Calculated properties

formula  space group  case  method  remark  result
TaW2Si6 (tantalum tungsten silicide)  No. 12  -  r²SCAN  -  density of states N(E) averaged over approximately E_F ± 0.4 eV 0.214 states/eV per atom
LiAlNi4Se8 (lithium aluminum nickel selenide)  No. 119  neutral selenium-on-nickel antisite defect, 28-atom simulation cell  GGA-PBEsol  -  density of states N(E) averaged over approximately E_F ± 0.4 eV 0.601 states/eV per atom
Ir3Ge7-type molybdenum antimonide  -  tin on the antimony site (7-fold site), with 7.14% tin  GGA-PBEsol  -  density of states N(E) averaged over approximately E_F ± 0.4 eV 0.891 states/eV per atom
Ga2AlPSb2  No. 156  selenium on the antimony site (next to 1 Al and 3 Ga), 1 in every 8 substituted  PBEsol+D3  -  density of states N(E) averaged over approximately E_F ± 0.4 eV 0.176 states/eV per atom
YRe2SiC  No. 63  -  r²SCAN  -  density of states N(E) averaged over approximately E_F ± 0.4 eV 0.470 states/eV per atom
Ti4O5 (titanium oxide)  No. 87  nitrogen on the oxygen site (5-fold site), 1 in every 20 substituted  DFT-LDA  -  density of states N(E) averaged over approximately E_F ± 0.4 eV 0.412 states/eV per atom
hexagonal close-packed osmium  -  -  revPBE  -  density of states N(E) averaged over approximately E_F ± 0.4 eV 0.606 states/eV per atom
In2Ga2P3Bi  No. 8  tin on the indium site (next to 4 P), with 25% tin  GGA-PBEsol  -  density of states N(E) averaged over approximately E_F ± 0.4 eV 0.209 states/eV per atom
Be-Ni compound Be3Ni  No. 139  -  GGA-PBEsol  -  density of states N(E) averaged over approximately E_F ± 0.4 eV 0.255 states/eV per atom
ordered Ge0.5Si4.5C  No. 156  arsenic on the silicon site (site 2 of 9), with 2.78% arsenic  GGA-PBE  -  density of states N(E) averaged over approximately E_F ± 0.4 eV 0.120 states/eV per atom
Pt-Pd compound PtPd2  No. 164  neutral palladium vacancy defect (next to 9 Pd and 3 Pt), 24-atom simulation cell  r²SCAN  doubtful  density of states N(E) averaged over approximately E_F ± 0.4 eV 1.437 states/eV per atom
rock salt hafnium nitride  -  -  GGA-PBE  -  density of states N(E) averaged over approximately E_F ± 0.4 eV 0.288 states/eV per atom
Si2CGe  No. 115  neutral fluorine interstitial, 32-atom simulation cell  GGA-PBEsol  -  density of states N(E) averaged over approximately E_F ± 0.4 eV 0.187 states/eV per atom
rock salt yttrium monosulfide  No. 225  neutral nitrogen interstitial, 32-atom simulation cell  GGA-PBE  -  density of states N(E) averaged over approximately E_F ± 0.4 eV 0.417 states/eV per atom
GeSc2Se2Te2  No. 160  -  DFT-LDA  -  density of states N(E) averaged over approximately E_F ± 0.4 eV 0.228 states/eV per atom
ordered Hf0.5Zr0.5Si  No. 26  tungsten on the hafnium site, with 25% tungsten  PW91  -  density of states N(E) averaged over approximately E_F ± 0.4 eV 0.381 states/eV per atom
TiNiSi4 (titanium nickel silicide)  No. 166  germanium on the silicon site (7-fold site), 1 in every 16 substituted  AM05  -  density of states N(E) averaged over approximately E_F ± 0.4 eV 0.352 states/eV per atom
YCo2B2 (yttrium cobalt boride)  No. 69  -  GGA-PBEsol  -  density of states N(E) averaged over approximately E_F ± 0.4 eV 0.382 states/eV per atom
NbWSi4 (niobium tungsten silicide)  No. 65  neutral niobium-on-tungsten antisite defect, 36-atom simulation cell  r²SCAN  -  density of states N(E) averaged over approximately E_F ± 0.4 eV 0.253 states/eV per atom
Sr2CuO2I2  -  lanthanum on the strontium site in a sheet, with 25% lanthanum  LDA (VWN)  -  density of states N(E) averaged over approximately E_F ± 0.4 eV 0.092 states/eV per atom
Ti2NbTa2C5  Cm  -  GGA-PBE  -  density of states N(E) averaged over approximately E_F ± 0.4 eV 0.313 states/eV per atom
Sr2TiNbO6 (strontium titanium niobium oxide)  No. 87  yttrium on the strontium site, with 25% yttrium  BLYP  -  density of states N(E) averaged over approximately E_F ± 0.4 eV 0.318 states/eV per atom
MnVO4  Cmmm  Ti substituting for V, 25% Ti  GGA-PBEsol  doubtful  density of states N(E) averaged over approximately E_F ± 0.4 eV 0.359 states/eV per atom; spin polarization near the Fermi level -12.03 %
TiSe2  -  sheet  GGA-PBE  -  density of states N(E) averaged over approximately E_F ± 0.4 eV 0.287 states/eV per atom